ωB97X-D3(BJ) predicts that gaseous ReO2H⁺ (doublet, cation of: hydridodioxorhenium) has a r(Re-O) (center to ligand) of 1.650 Å, a d(Re–H) of 1.651 Å, a ∠H–Re–O of 102 ° and an angle O-Re-O of 110 °.